Task: estimate the r2SCAN+rVV10 result for the reaction Si-CH3 + H2S → Si-SH + CH4 of one molecule with one Si-CH3 bond in amorphous hydrogenated silicon carbide (a-SiC:H) containing 42 at.% hydrogen (Si40C44H60 model) (at one 1.89 Å bond picked as typical, with the attacked Si bonded to 4 C, and the leaving C to 3 H and 1 Si at angles of 111°, 111° and 112° to the bond) (remark: the glass is a bond-switching model).
Answer: zero-point correction to the energy of the molecule beside the bond before it reacts (relative to the free gas and the empty glass) 0.10 eV, zero-point correction to the transition-state energy (relative to the free gas and the empty glass) 0.08 eV and zero-point correction to the reaction energy (from the free gas and the empty glass, with the by-product removed to the gas) 0.07 eV

Task: estimate the r2SCAN+rVV10 result for the reaction Si-O + H2S → Si-SH + H-O of one molecule with one Si-O bond in amorphous-phase La2Si2O7 (at one 1.61 Å bond picked for a low transition state, with the attacked Si bonded to 4 O, and the leaving O to 1 Si and 2 La at angles of 99° and 109° to the bond) (remark: a learned potential made the glass; other bonds change too).
Answer: zero-point correction to the energy of the molecule beside the bond before it reacts (relative to the free gas and the empty glass) 0.15 eV